Simulation summary

BaCu6P4 [I4/mmm] by r²SCAN => reflectance (450 nm) 16 %, reflectance (550 nm) 23 %, reflectance (633 nm) 76 %, reflectance (650 nm) 80 %
fluorite-type PtSn2 by r²SCAN => reflectance (450 nm) 61 %, reflectance (550 nm) 61 %, reflectance (633 nm) 58 %, reflectance (650 nm) 56 %